According to r2SCAN, C5Cr4Ti in No. 166 has a net magnetic moment μ of 0.72 μB/atom.

According to LDA+U, Ag2CrFS2 in No. 164 (spins tetrahedral) has a net magnetic moment μ of 0.00 μB/atom.

According to r2SCAN-L, CoTi2 in No. 139 has a net magnetic moment μ of 0.15 μB/atom.

According to LDA, AlBMnO6Sn in No. 146 has a net magnetic moment μ of 0.50 μB/atom.